isolated Mn adatom at the B-type step (triangular microfacet) on Re(0001)
functional: RPBE
remark: the same calculation in r2SCAN+rVV10 missed its lab check on barriers
diffusion barrier for hops on the terrace above the step: 0.086 eV
migration barrier along the step bottom, by hopping: 0.187 eV
activation energy for hopping down over the step edge, starting at the upper edge: 0.357 eV
EES (hopping), descent saddle relative to terrace saddle: 0.457 eV

Al₂O₃/GaN(0001) with C_Ga near the interface, at a depth of 1.3 Å in GaN, measured from interface 1 between its Ga face (0001) and Al₂O₃
functional: TASK
remark: one site in one model; the same calculation in HSE06 missed its lab check
defect transition level (+1/0) above EV of GaN: 2.34 eV

a-InGaZnO₄ (cooling rate 3 K/ps), Ga atom (with a share of the trapped electrons; neighbours O at 1.94, 1.98, 2.07 and 2.25 Å; nearest metal Zn at 2.53 Å; 1.91 Å from the defect) at an O vacancy holding one H (charge -1; as H on metal; the missing O was bonded to 1 In, 1 Ga and 2 Zn; nearest metals Zn at 1.3 Å, Ga at 1.9 Å, Zn at 1.9 Å, In at 2.6 Å and Ga at 3.2 Å)
functional: LAK on r2SCAN geometries
remark: such values missed their lab check; a learned potential made the glass; it may ionize in a larger cell; metals trap two of the electrons, and in HSE06 such forms are almost never as stable as charge +1
⁷¹Ga quadrupole coupling constant (C_Q): -20.2 MHz
asymmetry ηQ of the quadrupole coupling tensor: 0.51

gaseous AlMe2(NCO), name: (isocyanato)dimethylaluminium
functional: G0W0@ωB97X-D3(BJ)//ωB97X-D3(BJ)
binding energy of occupied level 1, counted from the highest, with levels of like energy grouped: 10.3 eV

the reaction Rh(acac)(cod)* → Rh(cod)* + acac* on Rh(111) precovered with 15.9 Zn per nm², 1.57 nm² cell, acac: acetylacetonate, cod: 1,5-cyclooctadiene
functional: harmonic transition-state theory on RPBE//rev-vdW-DF2
remark: may be too fast, as any rise to the separated fragments isn't counted; the reactant is unbound in this method, so this means little
log10 kf(200 °C) in s⁻¹: 2.2
log10 kf(300 °C) in s⁻¹: 4.2
log10 kf(400 °C) in s⁻¹: 5.6

alpha-quartz silica, Hg-on-Si substitution (Hg_Si), charge -1, spin 1/2, about C2 symmetry, nucleus: Si with 4 O at 1.59 to 1.63 Å, 3.21 Å from the atom with the most spin, mean of 2 alike
functional: HSE06 hybrid DFT
remark: the isotropic part lacks core polarization
²⁹Si isotropic hyperfine coupling constant: 7.00 MHz
²⁹Si dipolar hyperfine coupling T (A∥ = a_iso + 2T): -0.72 MHz

bare tetragonal SrTiO3(001), SrO-ended, ordered monolayer of the thiol C6H6S (R-SH → RS* + H*, R = phenyl, H* on a surface anion), packing density 4.95 molecules/nm², 3 per supercell
functional: rev-vdW-DF2
remark: this kind of calculation missed its lab check; such tilts were far too large; protons moved, so the layer isn't quite the equation's product
mean polar angle of the tail axes w.r.t. the surface normal: 26.3 degrees

polar Pca2₁ orthorhombic Hf₀.₅Zr₀.₅O₂, in-plane cell vectors of the polar phase's (011) plane scaled by -2% biaxial strain, own orientation of lowest energy, one special quasi-random Hf₁₆Zr₁₆O₆₄ cell
functional: HSE06 on r2SCAN+rVV10 geometries
remark: not checked against measurements
relative energy (polar Pca2_1 film = 0): 0.0 meV per formula unit

Zn₂SnO₄ (P₄₁₂₂) with Ti at 3.12% of the Zn positions and a dopant density of 7.7×10^20 cm^-3, ordered array of neutral impurities, 6 nearest-neighbor O, pure host's r2SCAN lattice, spin-orbit coupling neglected
functional: LAK on r2SCAN geometries
remark: not checked against measurements
VBM energy of the doped crystal relative to the pristine VBM, after alignment at the host cores: -0.023 eV
spectral weight retained by the valence band edge: 90 %
projection of the VBM state onto Ti: 0.0 %
minority-minus-majority spin splitting of the valence band maximum (VBM): 0.000 eV
ΔEC on doping (host-core aligned): -0.005 eV
retained spectral weight at the conduction band minimum (CBM): 98 %

amorphous indium tin zinc oxide (In:Sn:Zn = 3:1:2 in atomic ratio) with interstitial hydrogen, mean value over the sites
functional: HISS
remark: a learned potential made the glass; not checked against measurements
lowest single-hop barrier, charge +1, proton hopping to another O: 0.67 eV

solid Hf(C14H25N2)2(NMe2)2 (C14H25N2 has SMILES CC(=NC1CCCCC1)[N-]C1CCCCC1), molecular crystal, space group P21/c, 4 formula units per primitive cell, hypothetical packing copied from the Zr analogue
functional: r2SCAN-D4//rev-vdW-DF2
remark: the same calculation in rev-vdW-DF2 missed its lab check on differences between like compounds
magnitude of the static lattice energy (vibrations neglected): 155.2 kJ mol⁻¹
latent heat of sublimation at 298 K, estimated by subtracting 2RT from the static energy: 150.2 kJ mol⁻¹
D4 dispersion correction to the static sublimation energy: 115.7 kJ mol⁻¹

(V_O + 2H) defect near the interface of HfO₂ with the Ge(001) substrate, located 0.4 Å into the amorphous HfO₂ film from interface 1, the upper (001) germanium surface
functional: HSE06 hybrid DFT
remark: one site in one model; one charge is only metastable; the passivant doesn't stay bonded at the defect; an unsure charge correction; this method missed its lab check
thermodynamic transition level ε(+3/+2) relative to the Ge valence band maximum: -0.30 eV

Si-terminated C49-TiSi₂(021) with one Ti atom 1.0 Å below the surface replaced by S, axes a < c < b, S relaxes off the site
functional: BEEF-vdW on rescaled rev-vdW-DF2 geometries
remark: the same calculation in rev-vdW-DF2 missed its lab check on pure metals; the real surface would probably be partly covered by its own adatoms; metastable, as the impurity lies lower away from the site; reference state: metastable, as a structure with a displaced host atom lies lower
segregation energy E_seg with respect to the same type of site at a depth of 4.5 Å (negative if this site is favoured): -2.15 eV

am-In₂O₃, In atom (bonded to 6 O; 3.91 Å from the defect) at interstitial H (charge -1; as H on metal; nearest metals In at 2.0 Å, In at 2.1 Å, In at 2.4 Å, In at 2.8 Å and In at 3.3 Å)
functional: LAK on r2SCAN geometries
remark: such values missed their lab check, which had only other elements; a learned potential made the glass; usually not the lowest form at this charge
¹¹⁵In quadrupolar coupling constant C_Q: 189 MHz

baddeleyite-type hafnia, Nb-N pair (Nb_Hf–Nᵢ), charge +1, spin 1/2, about C1 symmetry, nucleus: Hf with 6 O at 2.03 to 2.24 Å and 1 N at 2.21 Å, 2.21 Å from the atom with the most spin
functional: r2SCAN on HSE06 geometries
remark: this charge is never the stable one
∫(ρ↑ − ρ↓) dV over the atom's Voronoi cell: 0.002 electrons

regular Ge-Ge bond with an additional H atom near the interface of GeO₂ on Ge(001) after nitridation of the GeO₂, located in Ge, interface 2 at a distance of 1.1 Å
functional: HISS
remark: one site in one model; the passivant doesn't stay bonded at the defect; the defect moves or rebonds away from this site; its depth differs with its charge; not checked against measurements
BE relative to gas-phase atomic H (EC − EF = 0 in Ge, positive = favorable binding): 2.23 eV

Ru_5 cluster on monolayer MoTe₂, most stable configuration found, no reaction with the surface
functional: DFT (PBEsol)
remark: the same calculation in r2SCAN+rVV10 missed its lab check; rests on an intact structure that is metastable against reacting with the surface
E_f/atom, referenced to the bulk metal: 2.82 eV
binding energy per atom relative to free atoms (positive = bound): 4.95 eV
fragmentation energy, N → 3 + 2 atoms, both fragments adsorbed: 3.85 eV

2L WSSe (SWSe–SeWS, AbA BcB stacking), under -2% biaxial strain, stacking listed bottom to top, anions in uppercase
functional: optB86b-vdW
remark: not checked against measurements
ΔV (top vacuum − bottom vacuum): -28.9 mV
interlayer shear frequency ωS in the rigid-layer model: 14.5 cm-1
layer-breathing mode (LBM) frequency for rigid layers: 26.2 cm-1
VB1–VB2 splitting at K: 38 meV
difference in mean electrostatic potential at the atomic sites (upper layer minus lower): -26.5 mV

amorphous Al2O3 with 7.2 OH per nm², C atom (bonded to H and 2 C; one of 3 alike) of intact adsorbed pyridine, coverage 0.90 per nm²
functional: HSE06 ΔSCF on r2SCAN+rVV10 geometries
remark: not checked against measurements; one small patch, and a learned potential made the glass; the surface is metastable, as it has a lower form
shift in C 1s binding energy relative to C with H and 2 C neighbours in gas-phase pyridine, averaged over 3 such atoms: 0.25 eV

NH₂/H-terminated GaN(101̄0) (one NH₂ on each surface Ga, one H on each surface N), band of the Ga-N stretch of NH2 bonded to Ga (one mode per cell) at the reacting site after the step N-H* + SiMe3(NMe2) → N-SiMe3* + HNMe2, 1.0 nm² per periodic cell
functional: r2SCAN+rVV10
remark: the product may have lower forms
average interatomic distance in the bonds that stretch: 1.889 Å
Cartesian spring constant between the bonded atoms along the internuclear axis: 13.5 eV/Å²

C (Fd-3m), O on C's site next to S on C's site, in its lowest form at each charge
functional: HSE06 hybrid DFT
(+2/+1) charge transition level above the VBM at -1.5% hydrostatic volume change: 1.351 eV
(+2/+1) charge transition level above the VBM at +1.5% hydrostatic volume change: 1.239 eV
charge transition level ε(+2/+1) relative to the VBM at -2% biaxial strain in the (001) plane, most favorable defect orientation: 0.872 eV
charge transition level ε(+2/+1) relative to the VBM at +2% biaxial strain in the (001) plane, most favorable defect orientation: 0.715 eV
CTL (+2/+1) from the valence band edge at -1% strain, [110] uniaxial loading, most favourable orientation: 1.206 eV
CTL (+2/+1) from the valence band edge at +1% strain, [110] uniaxial loading, most favourable orientation: 1.218 eV

HZO (HfZrO₄) (Pc, no. 7), Ti-H pair (Ti_Hf–Hᵢ), polar orthorhombic phase, Hf and Zr in alternate (001) planes, charge -3, spin 1, about C1 symmetry, nucleus: O with 2 Zr at 2.05 to 2.33 Å, 1 H at 2.15 Å, 1 Hf at 2.17 Å and 1 Ti at 2.26 Å, 2.26 Å from the atom with the most spin
functional: HSE06 hybrid DFT
atomic p spin population ρp (PAW sphere): -0.002 electrons

defect-free single crystal of CsCl-type RhAl, 0 K tensile loading normal to (111), laterally clamped and unsheared, slip excluded by the minimal cell, tension-positive convention
functional: RPBE
normal stress at 18% strain: 24.4 GPa
normal stress at 21% strain: 25.1 GPa
normal stress at 24% strain: 25.5 GPa
normal stress at 27% strain: 25.5 GPa
normal stress at 27.75% strain: 25.5 GPa
normal stress at 28.5% strain: 25.4 GPa

Li at an Ru site in a-Ru₈₀P₂₀, averaged over the different sites
functional: RPBE on r2SCAN geometries
remark: not checked against measurements; a learned potential made the glass; only 2 sites gave a value; sites were chosen for an easy hop of the host's atom
binding energy to a neighboring Ru vacancy (positive = attractive): 0.13 eV
Em into a neighbouring V_Ru: 0.42 eV

InAlP₂:Si (P-4m2, 12.5% of Al sites, [Si] = 1.4×10²¹ cm⁻³), ordered alloy, periodic dopants in charge state q = 0, undoped lattice parameters from r2SCAN, w/o SOC
functional: TASK on r2SCAN geometries
remark: the same calculation in HSE06 missed its lab check; the band edge that is followed isn't the host's outermost in this method
calculated Eg(charged) − Eg(neutral) for the undoped host with as many extra electrons in jellium: -0.070 eV

homogeneous gas reaction Sn(CH₃)₄ + SiHCl → Sn(SiHClCH₃)(CH₃)₃ (bond insertion)
functional: ωB97X-D3(BJ)
activation entropy ΔS‡ at 298 K and 1 bar for the singlet pathway from isolated reactants: -162.5 J/(mol K)
zero-point energy of the singlet transition state relative to the separated reactants: 7.1 kJ mol⁻¹

pre-reaction complex of the gas-phase oxidative addition CoCl₂ + H₂O → CoH(OH)Cl₂, quartet PES
functional: ωB97X-D3(BJ)
S_rel (298 K, 1 bar, separated reactants as zero): -107.9 J/(mol K)
sum of Hirshfeld atomic charges Σq over the fragment from reactant 1: -0.23 e
summed atomic spin populations Σρ_spin of the reactant 1 fragment: 2.95

reaction Al(CH3CH(CH2)CH3)(Me-amd)* → Al(Me-amd)* + CH3CH(CH2)CH3* on Al/Cu-terminated η2-CuAl(001) (axes b < c < a), Me-amd: N,N'-dimethylacetamidinate
functional: optB88-vdW//rev-vdW-DF2
remark: the same calculation in rev-vdW-DF2 missed its lab check; a much lower path may exist
forward activation barrier from the adsorbed reactant: 1.72 eV

CuAu-I ordered GaInAs₂, Si-vacancy pair (Si_In–V_Ga), alternating (001) In and Ga planes as an ordered stand-in for a mainly random alloy, charge state q = -2, symmetry C1
functional: PBEsol at r2SCAN's lattice
mean Si–As distance over 4 neighbors of the defect Si atom in a 64-site cell with one k-point: 2.424 Å

Hf(HCl)Cp(NH)Cl adsorbed on Hf/N-terminated HfN(100)
functional: RPBE//rev-vdW-DF2
remark: the same calculation in rev-vdW-DF2 missed its lab check; some starts fell apart, so it may be short-lived
energy of formation from Hf(s), CH₄(g), HCl(g), NH₃(g) and H₂(g): 3.45 eV

SnO₂(110) (rutile, fluorinated, F coverage 9.3 nm⁻²), reaction Sn(CH3)3* + F* → Sn vacancy + SnF(CH3)3(g) at a top Sn atom (originally bonded to 5 O and 1 F), 1.29 nm² slab cell
functional: rev-vdW-DF2//r2SCAN+rVV10
remark: not checked against measurements; a state may be metastable; sensitive to the slab's thickness
etch product desorption energy: 2.06 eV

ferroelectric Pca2_1 Hf₀.₅Zr₀.₅O₂(001) film sandwiched between Ti-terminated TiN(111) electrodes under short-circuit conditions, 8 cation planes thick, ordered alloy, rock-salt TiN strained to fit the film, abrupt single-domain model, polarization counted from cubic fluorite, with Ta in place of all the outermost cations and 1/2 O added for each outermost cation at its top interface, polarized toward the top interface
functional: r2SCAN+rVV10
remark: the same calculation in HSE06 missed its lab check
electron barrier Φe at the interface with negative bound polarization charge: 0.93 eV
electron injection barrier at the electrode to which the polarization points: 1.17 eV
hole Schottky barrier height with polarization pointing away from the interface: 3.68 eV
EF − EV at the interface that the polarisation points towards: 3.44 eV